Computed values

formula, symmetry, functional, maximum spin moment within an atomic sphere [μB]
V2AtBr5, C2, r²SCAN+U+rVV10, 1.82